Calculated properties

r2SCAN-D4//ωB97X-D3(BJ) predicts that an intermediate of the gas-phase ligand exchange AlH(CH3)2 + Al(N(CH3)2)3 → Al(N(CH3)2)(CH3)2 + AlH(N(CH3)2)2 (singlet state, old and new bonds both present) (remark: not checked against measurements) has an enthalpy at 298 K with respect to the infinitely separated reactants of -175.6 kJ/mol.
HSE06 gives Bi on Sn's site in rutile SnO2 (P42/mnm) (charge 0, spin 1/2, about D2h symmetry, nucleus: Sn with 6 O at 2.04 to 2.08 Å, 3.78 Å from the atom with the most spin, mean of 4 alike) (remark: the isotropic part lacks core polarization) an isotropic component of the tin-119 hyperfine tensor of -160 MHz and an anisotropic ¹¹⁹Sn hyperfine coupling constant b (A∥ = a + 2b) of -3.19 MHz.
r2SCAN+rVV10 gives the reaction Sb(CH3)3(g) → Sb(CH3)2* + CH3* (dissociative adsorption) at the two atoms of one dimer (bare As and bare As) on clean InAs(001)-β2(2×4) (top-layer dimer, 2.96 nm² cell) (remark: the adsorbed state is at another site; the saddle covers only part of the step) a ΔZPE‡ (transition state minus adsorbed state) of -0.05 eV.
r2SCAN ΔSCF on r2SCAN+rVV10 geometries predicts that a surface Hf atom (bonded to 6 O; 0.9 Å below the adsorbate-free surface's top heavy atom) beside reacted SiH3(NiPr2) (split into C6H16NSi (on Hf and O) and H (on Hf)) on bare monoclinic HfO2(001) (coverage 0.95 per nm²) (remark: its lab check passed, but had no case like this; the surface is metastable, as it has a lower form; its calibration, in a metal, may not carry over; other products may be lower; less sure for a transition metal in a compound) has a Hf 4f7/2 BE (vs. E_vac of the adsorbate-free surface, one-point calibration to experiment) of 22.06 eV.
r2SCAN molecular dynamics predicts that the recoil ejection of Al from the surface of bare α-Al₂O₃(0001) (cell 1.37 nm², 0 K, highest Al in the slab (3 Al-O bonds to the surface) recoiling with 24.06 eV at 50° from the outward normal, azimuth random and open, single trajectory) has a restoring force on Al at 57.26 fs of 1.18 eV/Å and a restoring force on Al at 70.93 fs of 0.47 eV/Å.
r2SCAN+rVV10 gives a lone Mg ad-atom on Cu(111) an adatom–Cu bond length (shortest) at the lowest-barrier diffusion transition state of 2.48 Å, a Δz from the clean surface's topmost atom, at the saddle point of the hop with the lowest activation energy of 2.04 Å, a q_Bader at the saddle point of the easiest hop of 1.09 e and a magnitude of the adatom's Hirshfeld magnetic moment (spin only) at the easiest hop's transition state of 0.00 μ_B.
r2SCAN predicts that an In atom (bonded to 6 O; 3.89 Å from the defect) at interstitial H (charge +1; as a hydroxyl; nearest metals Zn at 2.5 Å, Zn at 2.5 Å, Zn at 2.5 Å, In at 2.7 Å and In at 2.8 Å) in amorphous indium-zinc oxide (1:1 In:Zn) (remark: such values missed their lab check, which had only other elements; a learned potential made the glass; includes a lasting rearrangement of the glass) has a nuclear quadrupole interaction constant C_Q(¹¹⁵In) of -80 MHz and an EFG asymmetry parameter η of 0.34.
rev-vdW-DF2 predicts that the band of the Ta-O stretch of OH bonded to Ta (one mode per cell) at the reacting site after the step Ta-O-H* + HfCl4 → Ta-O-HfCl3* + HCl (earlier: TaCl5 binds at O-H and loses Cl as HCl, then H2O replaces the grafted group's Cl with OH, releasing HCl (four times)) on α-cristobalite SiO₂(101) slab bearing 4.9 single silanols (≡Si-OH) per square nanometer of surface (supercell cross-section 1.6 nm²) (remark: the product may have lower forms) has an average length of the bonds undergoing the stretching vibration of 1.878 Å.
RPBE//rev-vdW-DF2 predicts that SiHCl₃ adsorbed on Si-terminated NbSi₂(101̄2) precovered with 16.3 F per nm² (cell cross-section 1.53 nm^2) (remark: the same calculation in rev-vdW-DF2 missed its lab check on clean surfaces; the surface itself rearranges; an adsorbed state may be short-lived; the layer has a lower arrangement that the search missed; may include a further rebuilding of the surface) has a change in E_ads with respect to the pristine surface (positive = less strongly bound) of -0.06 eV.
PBE0-D3(BJ)//ωB97X-D3(BJ) gives the reactant complex of the gas-phase protolysis Pt(CH3)2Cp(OH) + H2O → Pt(CH3)Cp(OH)2 + CH4 (S = 0) (remark: not checked against measurements) an enthalpy at 298 K with respect to the infinitely separated reactants of -45.5 kJ/mol.
harmonic transition-state theory on optB88-vdW//rev-vdW-DF2 predicts that MoO₂NBr* → MoO₂Br* + N* on the Mo/N-terminated β-Mo₂N(001) surface (remark: the same calculation in rev-vdW-DF2 missed its lab check on barriers) has a base-10 logarithm of the forward reaction rate constant in s⁻¹ at 200 °C of 3.7, a base-10 logarithm of the forward reaction rate constant in s⁻¹ at 300 °C of 5.4, a base-10 logarithm of the forward reaction rate constant in s⁻¹ at 400 °C of 6.5 and a 300 °C reverse rate constant per site at unit coverages, log10(k/s⁻¹) of 2.8.
r2SCAN+rVV10 predicts that the reaction As-Se + HCl → As-Cl + H-Se of one molecule with one As-Se bond in vitreous As₂Se₃ (representative scissile bond of 2.41 Å, attacked As center 3-fold coordinated by Se, departing Se 2-fold by As with a bond angle of 93°) (remark: a learned potential made the glass; the highest of 2 saddles) has a ΔE_ZPE at the TS (vs. free gas + empty glass) of -0.03 eV.
r2SCAN predicts that an O atom (bonded to 1 In and 2 Ga; 3.92 Å from the defect) (the lower in coupling of 2 such) at interstitial H (charge +1; as a hydroxyl; nearest metals Ga at 2.4 Å, Ga at 2.5 Å, Ga at 2.5 Å, Zn at 2.6 Å and In at 3.1 Å) in amorphous InGaZnO_x (In/Ga/Zn molar ratio 1/3/2) (remark: such values missed their lab check; a learned potential made the glass) has a ¹⁷O quadrupole coupling constant (C_Q) of 4.88 MHz and an EFG asymmetry parameter η of 0.23.
PBE0-D3(BJ) on r2SCAN+rVV10 geometries gives the reaction Y-O + NH3 → Y-NH2 + H-O of one molecule with one Y-O bond in vitreous Y₂Si₂O₇ (one typical site with d(Y–O) = 2.37 Å, CN(attacked Y) = 7 O, CN(leaving O) = 1 Si + 2 Y, angles at O = 87° and 129° to this bond) (remark: not checked against measurements; a learned potential made the glass; other bonds change too; the search is unsure in glasses with a metal) a pre-reactive complex energy relative to the separated reactants (free molecule and empty glass) of 1.66 eV.
r2SCAN predicts that a Zn atom (bonded to 5 O; to 4 O without the defect; 3.79 Å from the defect) at an O vacancy holding one H (charge -1; as H on metal; the missing O was bonded to 2 In and 2 Zn; nearest metals In at 1.7 Å, In at 2.0 Å, Zn at 2.3 Å, Zn at 2.9 Å and Ga at 3.6 Å) in amorphous InGaZnO_x (In/Ga/Zn molar ratio 5/1/3) (remark: not checked against measurements; a learned potential made the glass; it may ionize in a larger cell; metals trap two of the electrons, and in HSE06 such forms are almost never as stable as charge +1; without the cell's charged background, about 0.2 eV higher per unit of positive charge; with the core hole its sign may differ) has a Zn 1s XPS binding energy shift (initial-state approximation) referenced to the mean of all Zn sites in the defect-free film of -0.15 eV and an initial-state contribution to the Zn 1s binding energy shift, referenced to the same atom with no defect present of -0.18 eV.
CCSD(T)//ωB97X-D3(BJ) predicts that the gas-phase dissociative ionization e⁻ + TeMe(NHtBu) → TeMe + NHtBu⁺ (rearranged) + 2 e⁻ (remark: not checked against measurements) has an E_th (thermochemical, 0 K) of 7.10 eV.
harmonic transition-state theory on RPBE//rev-vdW-DF2 predicts that the splitting of adsorbed O₂ into 2 adsorbed oxygen atoms on the rhodium (111) surface carrying 9.9 CO species per square nanometer (cell cross-section 1.01 nm^2) has a 300 °C reverse rate constant per site at unit coverages, log10(k/s⁻¹) of -8.3.
transition-state theory on RPBE-D3(0) on r2SCAN+rVV10 geometries gives a lone H atom on unsupported graphene having a 21.8° tilt boundary of pentagon-heptagon defects (remark: not checked against measurements; bonds of the sheet break open; the atom probably desorbs more easily than it passes; rough, by a factor of ten or more; no tunnelling) a decimal logarithm of the 25 °C crossing rate in s⁻¹ over the through-sheet barrier from the as-landed state of -34.9 and a decimal logarithm of the 400 °C crossing rate in s⁻¹ over the through-sheet barrier from the as-landed state of -8.0.
RPBE predicts that S segregated to the coincidence interface between W(001) and TiN(001) (0.80 nm² of interface per solute atom, surface cell ratio 8:9, relative rotation 45°, residual TiN strain -0.2% / -0.2%) (remark: the same calculation in r2SCAN missed its lab check; an idealized interface, with no sites tried inside the TiN) has a Rice-Wang strengthening energy per solute atom (positive = strengthening, negative = embrittling), solute remaining on the W surface of -2.72 eV.
LAK on r2SCAN geometries gives an In atom (bonded to 6 O; 2.65 Å from the defect) at interstitial H (charge +1; as a hydroxyl; nearest metals In at 2.5 Å, In at 2.6 Å, In at 2.6 Å, In at 3.0 Å and In at 3.4 Å) in amorphous-phase In₂O₃ (remark: such values missed their lab check, which had only other elements; a learned potential made the glass) a nuclear quadrupole interaction constant C_Q(¹¹⁵In) of -119 MHz.
r2SCAN+rVV10 predicts that the reaction GeH3* → GeH2* + H* (decomposition of an adsorbed fragment; the group's H moves to a surface Ge atom that is three or more bonds from its site) at the two atoms of one dimer (Ge-GeH3 and Ge-H) on otherwise clean Ge(001) surface in its 2×1 reconstruction under −1.5% in-plane strain (periodic surface cell, 2.48 nm²) (remark: this method missed its lab check on barriers; a lower path may exist) has an activation barrier of 1.27 eV and an energy barrier of the reverse step of 0.74 eV.
r2SCAN molecular dynamics predicts that the recoil ejection of SiO from the surface of Si₀.₅Ge₀.₅(100)-(2×1) with one H on each dimer atom, then O added at 6.5 per nm² (17.73 eV outward normal kick, whole SiO moiety with shared ligands, anchored by 1 Si-Ge, 2 Si-O and 1 O-Si bonds, Si 2.45 Å below the highest atom, 1.22 nm² cell, 0 K, 1 trajectory) has an instantaneous restoring force experienced by the SiO moiety at time 80.94 fs of 0.76 eV/Å, an instantaneous restoring force experienced by the SiO moiety at time 103.4 fs of 0.02 eV/Å and an instantaneous restoring force experienced by the SiO moiety at time 125.9 fs of -0.13 eV/Å.
r2SCAN predicts that an ordered alloy with C on 1 of 8 Al sites in AlN (P63mc) (wurtzite structure, neutral Al7CN8 cell of symmetry Cm, in tension along [0001], other stresses relaxed) (remark: the cell distorts with no load, and only one orientation of that was followed; on a k-mesh that may miss the band edges) has a calculated E_g at a tensile strain of 0% (highest filled to lowest empty state, 0 if the impurity supplies carriers) of 1.44 eV, a calculated E_g at a tensile strain of 1% (highest filled to lowest empty state, 0 if the impurity supplies carriers) of 1.44 eV, a calculated E_g at a tensile strain of 2.5% (highest filled to lowest empty state, 0 if the impurity supplies carriers) of 1.42 eV, a calculated E_g at a tensile strain of 5% (highest filled to lowest empty state, 0 if the impurity supplies carriers) of 1.35 eV, a calculated E_g at a tensile strain of 7.5% (highest filled to lowest empty state, 0 if the impurity supplies carriers) of 1.23 eV and a calculated E_g at a tensile strain of 10% (highest filled to lowest empty state, 0 if the impurity supplies carriers) of 1.07 eV.
r2SCAN gives an O atom (bonded to 3 Ga at 1.85 to 1.92 Å) in amorphous In-Ga oxide (In:Ga = 1:5) (defect-free, quenched sample 7) (remark: such values missed their lab check; a learned potential made the glass) a ¹⁷O quadrupole coupling constant (C_Q) of 6.76 MHz and an EFG asymmetry parameter η of 0.17.